Calculated properties

Within r2SCAN+rVV10 on rescaled rev-vdW-DF2 geometries, O substituting for one Mo atom at a depth of 1.1 Å in Si-terminated tetragonal MoSi2(112) (O does not stay on-site when relaxed) (remark: the same calculation in rev-vdW-DF2 missed its lab check on pure metals; metastable, as the impurity lies over 1 eV lower away from the site) is found to have an E_f(O_Mo) referenced to H2O(g) − H2(g) and solid Mo of 3.06 eV and a seg. energy (ref. like site at depth 5.0 Å, negative favors this site) of -0.98 eV.